monoclinic hafnium(IV) oxide (P2_1/c), point defect Cu_i, spin magnetic moments of 1 and 0 μB in charge states +2 and +1, respectively by r2SCAN (remark: the host also self-traps holes; such energies were too low in their lab check) => E_opt (vertical), hole photoionization to the valence band from charge +2 3.04 eV